crystal & space group & method & wavenumber of the lowest-lying optical phonon at the Brillouin zone centre (negative if imaginary) [1/cm] \\
\hline
Nb₂Se₅ & Pmmn & rVV10 & -48.85 \\